DFT results

cubic Co1 Cr1 Ga1 Mn1 in F-43m; r²SCAN; unscreened plasma energy of the conduction electrons 4.32 eV; lowest plasmon excitation energy 5.67 eV; solar absorptance of an opaque sample 51 %; fraction of daylight transmitted by a 10-nm-thick film 21 %; interband ε_2 averaged over 800–2500 nm 8.7
hexagonal Ag6 Ba1 Sn4 in P-6m2; r²SCAN; unscreened plasma energy of the conduction electrons 4.67 eV; minimum unscreened ħω_p over polarizations 4.34 eV; lowest plasmon excitation energy 10.84 eV; −Re(ε)/Im(ε) at a wavelength of 633 nm 0.89; solar absorptance of an opaque sample 30 %; fraction of daylight transmitted by a 10-nm-thick film 33 %
tetragonal Co2 Ti1 Y1 in P4/mmm; r²SCAN; unscreened plasma energy of the conduction electrons 3.40 eV; minimum unscreened ħω_p over polarizations 2.86 eV; lowest plasmon excitation energy 13.97 eV; solar absorptance of an opaque sample 46 %; fraction of daylight transmitted by a 10-nm-thick film 19 %; width of the energy range where the principal components of Re ε differ in sign 0.00 eV
orthorhombic Ga1 Hf2 Pd1 in Amm2; r²SCAN; unscreened plasma energy of the conduction electrons 3.86 eV; minimum unscreened ħω_p over polarizations 2.92 eV; lowest plasmon excitation energy 14.67 eV; solar absorptance of an opaque sample 44 %; fraction of daylight transmitted by a 10-nm-thick film 29 %; width of the energy range where the principal components of Re ε differ in sign 0.00 eV